DFT results

a pair of neutral La and Ta atoms in vacuum (lowest electronic state found, unrestricted calculation) was studied in scalar-relativistic Hartree-Fock (remark: unlike r2SCAN's), where its net number of unpaired spins (0.4 Å apart) equals 2, its net number of unpaired spins (1.5 Å apart) equals 2, its net number of unpaired spins (1.6 Å apart) equals 2 and its net number of unpaired spins (1.8 Å apart) equals 2.

the reaction Mo((CH3)3CN)(NH)* → Mo((CH3)3CN)N* + H* on Mo/N-terminated β-Mo2N(001) was studied in RPBE//rev-vdW-DF2 (remark: the program warned about an electronic state), where its activation barrier from the adsorbed reactant equals 1.49 eV.

a pair of neutral He and Se atoms in vacuum (lowest-energy electronic solution found, classical scattering integral over the repulsive part of the pair potential, energy as E$_{CM}$) was studied in scalar-relativistic PBE0 (remark: not checked against measurements), where its momentum-transfer cross section (at 100 eV) equals 1.37 Å², its momentum-transfer cross section (at 300 eV) equals 0.677 Å², its momentum-transfer cross section (at 1000 eV) equals 0.253 Å² and its momentum-transfer cross section (at 3000 eV) equals 0.0912 Å².

a 6-atom Cu cluster on bare Si0.5Ge0.5(100), with buckled dimers (p(2×2)) (no reaction with the surface) was studied in HSE06+D3(BJ)//r2SCAN+rVV10 (remark: the same calculation in r2SCAN+rVV10 missed its lab check; an atom lies within the surface), where its energy of the heaped or upright form less the flat-lying form equals 0.33 eV.

A Mo interstitial (Mo$_{\mathrm{i}}$) in zincblende indium phosphide was studied in DD-RSH-CAM (remark: a lower state may be missing; less sure for a partly filled d or f shell; a charge may not be stable; this method missed its lab check), where its transition level above valence band (+3/+2) equals 0.18 eV and its transition level below conduction band (+3/+2) equals 1.28 eV.

Within HSE06 (partly with r2SCAN force constants) + T-matrix and Boltzmann transport, a substitutional In impurity at the Ga site (In$_{\mathrm{Ga}}$) in alpha-gallium nitride (1e20 neutral defects per cm³ at 300 K, in the relaxation time approximation) (remark: the same calculation in r2SCAN missed its lab check) is found to have a phonon frequency (below which 50% of the heat is carried) of 2.3 THz and a phonon mean free path (below which 50% of the heat is carried) of 640 nm.

An O atom (neighbours Ga at 1.83 Å (which has 4 O), Zn at 1.86 Å (4 O), In at 2.08 Å (5 O); 3.05 Å from the defect) at an O vacancy holding one H (charge +1; as H on metal; the missing O was bonded to 2 In, 1 Ga and 1 Zn; nearest metals In at 2.0 Å, In at 2.2 Å, Ga at 2.3 Å, Zn at 2.9 Å and Ga at 3.3 Å) in amorphous 3:1:2 indium-gallium-zinc oxide was studied in LAK ΔSCF on r2SCAN geometries (remark: not checked against measurements; a learned potential made the glass; without the cell's charged background, about 0.2 eV higher per unit of positive charge), where its core-level O 1s binding-energy shift (relative to its element's mean in the defect-free film) equals 0.20 eV.

A substitutional Mg impurity at the Sn site (Mg$_{\mathrm{Sn}}$) in alpha-tin monoxide (P4/nmm) was studied in r2SCAN+rVV10 with HSE06 band edges (remark: this method missed its lab check), where its only stable charge equals 0.00 e.

Within rev-vdW-DF2, O_Se–V_Se complex with both defects in the same Se plane of free-standing monolayer 2H-WSe$_2$ (remark: not checked against measurements) is found to have a binding energy (positive if they attract) (between neutral defects) of 0.02 eV.

the reaction Ti(CH3CH(CH3)O)4(g) + 6 Al(CH3)2Cl(g) → Al3Ti(s) + 3 Al(CH3)Cl2(g) + 4 CH3CHCH2(g) + 4 CO(g) + 8 H2(g) + 5 CH3(g) was studied in rev-vdW-DF2 (remark: this method missed its lab check, putting depositions too far uphill), where its electronic reaction energy equals 23.31 eV, its reaction free energy with each gas at 1 bar (200 °C) equals 10.25 eV, its reaction free energy with each gas at 1 bar (300 °C) equals 8.03 eV and its reaction free energy with each gas at 1 bar (400 °C) equals 5.81 eV.

An O atom (bonded to 1 In and 2 Ga; 3.22 Å from the defect) (the lower in shift of 2 such) at interstitial H (charge -1; as H on metal; nearest metals Zn at 1.7 Å, In at 1.9 Å, Ga at 2.9 Å, In at 3.1 Å and Ga at 3.5 Å) in a-InGaZnO$_4$ (cooling rate 270 K/ps) was studied in r2SCAN (remark: not checked against measurements; a learned potential made the glass; usually not the lowest form at this charge; includes a lasting rearrangement of the glass; without the cell's charged background, about 0.2 eV higher per unit of positive charge; with the core hole its sign may differ), where its initial-state O 1s binding-energy shift (relative to its element's mean in the defect-free film) equals 0.16 eV and its initial-state O 1s binding-energy shift (relative to the same atom without the defect) equals -0.21 eV.

the Si–H bond-breaking reaction of Si(GeH$_3$)$_2$(OH)–H, a cluster model for SiGe, with HF$_2$⁻(aq) (3 additional explicit H₂O, etchant at 1 mol L⁻¹, associative reaction path) was studied in PBE0-D3(BJ)/SMD//B3LYP-D4 (remark: this method missed its lab check), where its Gibbs energy of the reactant complex relative to the separated reactants (25 °C) equals 15.9 kJ/mol, its Gibbs energy of the first transition state relative to the separated reactants (Si-F forms, 25 °C) equals 53.1 kJ/mol, its Gibbs energy of the intermediate relative to the separated reactants (adduct, 25 °C) equals 39.3 kJ/mol, its Gibbs energy of the second transition state relative to the separated reactants (Si-H breaks and 2 H transfers, 25 °C) equals 64.4 kJ/mol and its Gibbs energy of the product complex relative to the separated reactants (25 °C) equals -54.7 kJ/mol.

Interstitial Hf (Hf$_{\mathrm{i}}$) in monoclinic hafnium oxide (charge +1, spin 1/2, about C1 symmetry, nucleus: Hf with 7 O at 2.11 to 2.47 Å and 2 Hf at 2.56 to 2.72 Å, part of the defect and with the most spin) was studied in HSE06 (remark: hardly checked against measurements for such a metal; the orbital term is left out, and may be large; the isotropic part lacks core polarization), where its principal ¹⁷⁷Hf hyperfine value (smallest in size) equals 144 MHz, its principal ¹⁷⁷Hf hyperfine value (middle in size) equals 147 MHz and its principal ¹⁷⁷Hf hyperfine value (largest in size) equals 194 MHz.

Hf on Si's site next to Si on N's site in β-Si3N4 (P63/m) (charge +4, Cs symmetry, local vibrational mode: the highest of 4 found about its light atoms, mainly a stretch of N-Si) was studied in r2SCAN (remark: further local modes may be missing; may lie within the host's longitudinal optical band), where its share of the mode's kinetic energy (on an N 1.66 Å from the defect's Si) equals 0.66 and its share of the mode's kinetic energy (on the defect's Si) equals 0.12.

BaTiO$_3$ perovskite ((111) film at +2% biaxial strain, space group Cm, pseudocubic axes a ≤ b ≤ c, single domain at 0 K and fixed strain) was studied in PBEsol (remark: the same calculation in r2SCAN+rVV10 missed its lab check; the cell is polar, so this may be a frozen ferroelectric's response), where its permittivity between fields of ±1 MV/cm (normal to the film) equals 38.0, its polarization induced by 1 MV/cm (normal to the film, in the stiffer sense) equals 3.25 μC/cm² and its energy density stored at 1 MV/cm (normal to the film, in the stiffer sense) equals 1.62 J/cm³.

An O interstitial next to a N interstitial (O$_{\mathrm{i}}$–N$_{\mathrm{i}}$) in silicon-I (charge +1, atom: O with 3 Si at 1.77 to 1.83 Å, part of the defect) was studied in PBEsol ΔSCF on r2SCAN geometries (remark: such values missed their lab check; one k-point can split like atoms by about 0.3 eV), where its core-level O 1s binding-energy shift (relative to interstitial O at charge 0) equals 1.95 eV.

Within r2SCAN+rVV10, Nb- and N-doped o-HfO$_2$ (Pca2₁), Nb on 12.5% of cation sites and N on 6.25% of anion sites (zero stress, one Hf$_{28}$Nb$_4$O$_{60}$N$_4$ special quasirandom structure (SQS)) is found to have a volume per cation site of 32.90 Å³ and a mean polar displacement of the anions from their fluorite sites of 0.287 Å.

Within LAK on r2SCAN geometries, Ge-doped InGaZnO$_4$ (R3m, 25% of In sites substituted, 3.1×10²¹ cm⁻³) (crystalline, separate Ga and Zn layers, periodic dopants (q = 0), undoped r2SCAN cell, w/o SOC) (remark: not checked against measurements) is found to have a Fermi level above the conduction band edge (undoped host with as many electrons in jellium) of 1.961 eV.

Within LDA, the tetragonal (P42/nmc) phase of HfO$_2$ doped with Bi on 12.5% of cation sites, with 3.12% of the O sites vacant for charge compensation (zero stress, one Hf$_{28}$Bi$_4$O$_{62}$ special quasirandom structure (SQS)) (remark: not checked against measurements; the tetragonal cell is distorted, and is tetragonal only on average) is found to have a mean optical permittivity of 5.45.

Reacted SiMe3(NHSiMe3) (split into C3H9Si (on O) and C3H10NSi (on Zr)) on ZrO$_2$(-111) (monoclinic, clean surface) (at a coverage of 0.75/nm²) was studied in r2SCAN on r2SCAN+rVV10 geometries (remark: other products may be lower), where its shift of the vacuum level by the adsorbate (relative to the adsorbate-free surface) equals -0.50 eV.

the reaction Ru(hfac)2(CO)2* → Ru(CF3C(O)CC(CF3)O)(hfac)(CO)2* + H* on Ru(0001) (hfac: hexafluoroacetylacetonate) was studied in optB88-vdW//rev-vdW-DF2 (remark: the same calculation in rev-vdW-DF2 missed its lab check), where its activation barrier from the adsorbed reactant equals 1.27 eV and its energy of the transition state relative to the gas-phase reactant equals -2.21 eV.

Within PBEsol on rescaled r2SCAN geometries, a freestanding 0.4 nm (110) film of rhodium (Fm-3m) (3 ML thick) (remark: functionals differ widely on its moments) is found to have a largest atomic magnetic moment of 0.09 μB, a lowest atomic magnetic moment (negative if opposed to the largest) of 0.07 μB and a net sum of the atomic magnetic moments (per 3-atom cell) of 0.23 μB.

the reaction H2* + O* → OH* + H* on Si-terminated hexagonal MoSi2(10-11) was studied in rev-vdW-DF2, where its H-H distance in the transition state (breaking bond) equals 0.88 Å, its H-O distance in the transition state (forming bond) equals 1.48 Å, its magnitude of the transition state's imaginary frequency (rigid slab) equals 798 cm-1, its net Bader charge on the adsorbate in the transition state equals -1.37 e and its zero-point correction to the forward barrier equals 0.05 eV.

Within LAK ΔSCF on r2SCAN geometries, a W atom (bonded to 1 O at 2.27 Å and 10 W at 2.59 to 3.29 Å; in the electrode's outer plane) in a stack of monoclinic HfO2(010) between W(110) electrodes (remark: atoms' shifts narrowly missed their lab check; one small model of the interface) is found to have a core-level W 4f7/2 binding energy (from the Fermi level, calibrated to one measured line) of 30.77 eV and a core-level W 4f binding-energy shift (relative to the mean line inside the electrode) of -0.30 eV.

Within rev-vdW-DF2 + harmonic transition-state theory, outward C diffusion at TaSi$_2$(10-12) (Si-terminated) (1.0 C atoms/nm², from the most stable subsurface site within 2.15 Å of the surface to the most stable surface site) (remark: not checked against measurements) is found to have a log10 of the rate constant in s⁻¹ (200 °C) of 6.6, a log10 of the rate constant in s⁻¹ (300 °C) of 7.7 and a log10 of the rate constant in s⁻¹ (400 °C) of 8.5.

Within r2SCAN, GaN (wurtzite), B content 8.33% of cation sites ((0001) film, ε$_{xx}$ = ε$_{yy}$ = +2%, single SQS cell (Ga$_{44}$B$_4$N$_{48}$)) (remark: the same calculation in HSE06 missed its lab check) is found to have a calculated band gap (counting any defect levels) of 2.35 eV.

The (100) surface of Rh$_2$Si (Pnma) (outer planes as cut: Rh/Rh/Rh/Rh at depths of 0.0/0.7/1.0/1.7 Å, axes: 5.5 × 3.9 × 7.4 Å) was studied in RPBE//rev-vdW-DF2 (remark: not checked against measurements), where its surface energy (at mid-range chemical potentials) equals 2.38 J/m2.

the cleavage of the Si–N bond of the silicon nitride cluster model Si(OH)$_3$-NHSiH$_3$ by NH$_3$ in aqueous solution (3 additional explicit H₂O, etchant at 1 mol L⁻¹, associative reaction path) was studied in DLPNO-CCSD(T)/CBS//B3LYP-D4 plus ωB97M-V/SMD solvation (remark: this method missed its lab check; ωB97M-V's Si-N barriers are far below those from measured etch rates), where its Gibbs energy barrier at 25 °C (largest rise from the reactants or any minimum reached first) equals 90.2 kJ/mol and its log10 of the Eyring rate per bond in s⁻¹ (25 °C, 1 mol/L of etchant) equals -3.0.

Within r2SCAN-D4/SMD//B3LYP-D4 with no outer waters, the reaction of [VOF$_4$(H$_2$O)]⁻ with HF in water to give [VF$_5$(OH)]⁻ and H$_2$O (remark: not checked against measurements, and ωB97M-V/SMD's mean absolute error on binding constants is 8.1 log units) is found to have a log10 of the equilibrium constant at 25 °C of -10.3.

the gas-phase reaction WCl5(PH3) → WCl5 + PH3 was studied in r2SCAN-D4//PBE0-D3(BJ) (remark: this method missed its lab check; spin-orbit coupling is treated only roughly), where its bond dissociation enthalpy at 298 K equals 66.9 kJ/mol.

Within B3LYP-D4/C-PCM with no outer waters, the [Zn(HSO$_4$)(H$_2$O)$_5$]⁺ cation in water (octahedral, singlet, ligand bound by 1 sulfuryl O, protonated at sulfuryl O; ligand, in any protonation state: sulfate) is found to have a O-H bond length of the most positive H of 0.973 Å, a zero-point energy of 400.2 kJ/mol and a coordination number of Zn of 6.

a pair of neutral Cd and Sn atoms in vacuum (lowest state found, referenced to the free atoms) was studied in scalar-relativistic ωB97M-V (remark: not checked against measurements), where its interaction energy (0.8 Å apart) equals 673.4 eV, its interaction energy (0.9 Å apart) equals 425.3 eV, its interaction energy (1 Å apart) equals 276.8 eV, its interaction energy (1.1 Å apart) equals 182.0 eV, its interaction energy (1.2 Å apart) equals 117.7 eV and its interaction energy (1.3 Å apart) equals 76.14 eV.